At the r2SCAN+D3, with PBEsol+U's ε∞ level, 6H-B phase of NiBa3Sb2O9 shows a static dielectric constant of 18. In the lab, NiBa3Sb2O9 (P63/mmc) shows a static permittivity of 14 (ceramic, at 7.8 GHz).